Crystal & Space group & System & Theory & 1/τ_POP (holes, pure crystal, 300 K) [per ps] & AMSET input high-frequency relative permittivity & ε_static as supplied to AMSET & Effective energy of the polar optical phonons [meV] & Longitudinal (P-wave) modulus fed into AMSET [GPa] \\
\hline
tetragonal disilicon carbide & P42/ncm, #138 & temperature: 300, carriers: holes, doping: 19 & r2SCAN & 1.1 & 9.2 & 10.8 & 91 & 293 \\